r2SCAN+U gives Br6K2PuSr (space group P21/c, No. 14) a magnetic polarization J of 0.19 T. r2SCAN predicts that EuPd(IO3)4 (space group P1) has a magnetic polarization J of 0.28 T and a spin polarization at the Fermi level of 100 %. r2SCAN gives LiNp4O12 (space group P-1, No. 2) a magnetic polarization J of 0.044 T. r2SCAN predicts that Co9MoV2 (space group P4/mmm, No. 123) has a magnetic polarization J of 0.41 T and a spin polarization at the Fermi level of -81 %. r2SCAN+rVV10 gives CrIn2Se4 (space group Imma, No. 74) a magnetic polarization J of 0.25 T and a spin polarization at the Fermi level of 42 %. r2SCAN predicts that BaRhOF4 (space group Pbcm) has a magnetic polarization J of 0.12 T and a spin polarization at the Fermi level of -98 %. r2SCAN predicts that Fe4NiRh3 (space group I4/mmm, No. 139) has a magnetic polarization J of 1.88 T and a spin polarization at the Fermi level of -72 %. r2SCAN predicts that Ag5Ba2Mg5 (space group Pmmm, No. 47) has a magnetic polarization J of 0.031 T and a spin polarization at the Fermi level of 13 %. r2SCAN predicts that B2Fe5GeHf2 (space group P4/mbm, No. 127) has a magnetic polarization J of 0.25 T and a spin polarization at the Fermi level of -43 %. r2SCAN gives AmFr2O3 (space group Cmc21, No. 36) a magnetic polarization J of 0.39 T. r2SCAN predicts that Eu2NaO3 (space group Immm, No. 71) has a magnetic polarization J of 1.67 T and a spin polarization at the Fermi level of 100 %. r2SCAN gives Fe3Ta2Ti (space group P4/mmm, No. 123) a magnetic polarization J of 0.28 T and a spin polarization at the Fermi level of 61 %.